DFT results

formula; space group; case; method; remark; formation energy [eV]
hafnium iron silicide Hf₂FeSi₂; C2/m; neutral interstitial He, 30 atoms per supercell, pure elements as reference; MACE-MPA-0 (machine-learned potential); -; 0.64
ordered Rb₁.₅Na₀.₅BeF₄; P3̄m1; neutral Rb vacancy (12-fold site), 28 atoms per supercell, pure elements as reference; SevenNet-0 (machine-learned potential); -; 5.00
intermetallic PdAu₃Cu₃Sn₅; Cm; neutral Cu vacancy (next to 1 Au, 1 Cu, 1 Pd and 5 Sn), 36 atoms per supercell, pure elements as reference; hybrid DFT (HSE06); doubtful: it includes the strain energy of another functional's geometry; 0.46
Ba₂Pd₆SiP; R3̄m; neutral Pd vacancy, 30 atoms per supercell, pure elements as reference; hybrid DFT (HSE06); doubtful: it includes the strain energy of another functional's geometry; 1.30
Sn2O3; C2/m; neutral Sn vacancy (3-fold site), 30-atom cell, O-rich; rVV10; -; -0.04
intermetallic Sr₂Rh₄Sn₃Bi; P4̄m2; neutral Rh vacancy (site 1 of 3), 30 atoms per supercell, pure elements as reference; hybrid DFT (HSE06); doubtful: it includes the strain energy of another functional's geometry; 1.18
ordered Sn₀.₁₂₅Ge₀.₇₅Si₀.₁₂₅; Cm; neutral Ge vacancy (site 10 of 12), 48 atoms per supercell, pure elements as reference; optB86b-vdW; doubtful: it includes the strain energy of another functional's geometry; 0.17
YZnIn6; P4/mmm; neutral Y vacancy, 32-atom cell, from the pure elements; OFR2; doubtful: it includes the strain energy of another functional's geometry; 2.16
ordered NaNbSe₁.₅S₀.₅; P3m1; neutral Se vacancy (site 3 of 3), 32 atoms per supercell, pure elements as reference; hybrid DFT (HSE06); doubtful: it includes the strain energy of another functional's geometry; 4.04
Mn₆BGe₂; P31m; neutral Ge vacancy, 27 atoms per supercell, pure elements as reference; hybrid DFT (HSE06); doubtful: it includes the strain energy of another functional's geometry; 1.19
tantalum niobium nitride TaNb₇N₅; Amm2; neutral N vacancy (next to 6 Nb), 26 atoms per supercell, pure elements as reference; optPBE-vdW; doubtful: it includes the strain energy of another functional's geometry; 2.61
intermetallic ZrZnInAl; Pmmm; neutral In vacancy, 32 atoms per supercell, pure elements as reference; PET-OMat-S (machine-learned potential); -; 1.19
Bi₃Sb₃Se₂Te₇; P1; neutral Bi vacancy (next to 1 Se and 5 Te), 30 atoms per supercell, pure elements as reference; rVV10; -; 1.89
YbCu2; P63/mmc; neutral Cu-on-Yb antisite, 36-atom cell, Yb-rich; DFT (PBEsol); -; 1.19
scandium copper telluride Sc₆CuTe₂; P6̄2m; neutral Cu on the Te site, 27 atoms per supercell, pure elements as reference; AM05; doubtful: it includes the strain energy of another functional's geometry; 3.15
barium scandium tungsten oxide Ba₃Sc₂WO₉; P3̄m1; neutral Sc vacancy, 30 atoms per supercell, pure elements as reference; r²SCAN+rVV10; -; 14.27
Tl₂SeCl₂Br₄; I4/m; neutral Br on the Cl site, 36 atoms per supercell, pure elements as reference; WC; -; 0.17
Ca4SnP; P4/mmm; neutral Sn vacancy, 24-atom cell, from the pure elements; rev-vdW-DF2; doubtful: it includes the strain energy of another functional's geometry; 3.05
hafnium niobium carbide Hf₃NbC₄; Cmmm; neutral Hf vacancy (site 1 of 2), 32 atoms per supercell, pure elements as reference; DFT (PBEsol); doubtful: the cell's symmetry or starting geometry may have kept it from a lower structure; 8.00
intermetallic Fe₇Pt; Im3̄m; neutral interstitial N, in the platinum-rich limit, using a cell of 32 atoms; r²SCAN+rVV10; doubtful: it includes the strain energy of another functional's geometry; 0.31
potassium zinc telluride K₂ZnTe₂; C2/c; neutral Zn vacancy, 30 atoms per supercell, pure elements as reference; PET-OMat-S+D3(BJ) (machine-learned potential); -; 2.20
ordered Hf₁.₅Ti₀.₅Pd; P4mm; neutral Pd vacancy (13-fold site), 24 atoms per supercell, pure elements as reference; vdW-DF; doubtful: it includes the strain energy of another functional's geometry; 2.28
TaMoS₃Se; P3m1; neutral Mo vacancy (next to 3 S and 3 Se), 36 atoms per supercell, pure elements as reference; r²SCAN-L; doubtful: it includes the strain energy of another functional's geometry; 5.47
intermetallic ScPd₂AgGa₂; P3̄m1; neutral Pd on the Ga site, 36 atoms per supercell, pure elements as reference; rev-vdW-DF2; doubtful: it includes the strain energy of another functional's geometry; 0.25
intermetallic RuCu₃Al₈; Pm3̄m; neutral Ru on the Al site, 24 atoms per supercell, pure elements as reference; PET-MAD-S 1.6 (machine-learned potential); -; 1.40
intermetallic Pt₂AuCu₉; P4/mmm; neutral Cu vacancy (site 1 of 4), 48 atoms per supercell, pure elements as reference; DFT (r2SCAN); -; 0.79
ordered Sn₀.₂₅Si₀.₂₅Ge₀.₅; Pm; neutral Sn on the Ge site (next to 3 Ge and 1 Sn), 32 atoms per supercell, pure elements as reference; DFT (PBEsol); -; 0.03
ordered ZnS₀.₁₂₅Se₀.₁₂₅Te₀.₇₅; Pmm2; neutral Te vacancy (site 1 of 3), 32 atoms per supercell, pure elements as reference; DFT (PBEsol); -; 3.02
In3Al3As5Sb; P3m1; neutral Al vacancy (next to 1 As and 3 Sb), 36-atom cell, from the pure elements; DFT (PBEsol); doubtful; 2.19
ordered Sn₁.₅Si₂.₅Ge₃C; P1; neutral Si vacancy (site 1 of 5), 32 atoms per supercell, pure elements as reference; DFT (PBEsol); -; 0.75
TiTa5Nb2; I4/mmm; neutral Ta-on-Nb antisite, 32-atom cell, from the pure elements; DFT (r2SCAN); -; 0.00
magnesium scandium aluminum oxide MgScAlO₄; Imma; neutral Sc vacancy, 28 atoms per supercell, pure elements as reference; vdW-DF-cx; doubtful: it includes the strain energy of another functional's geometry; 13.34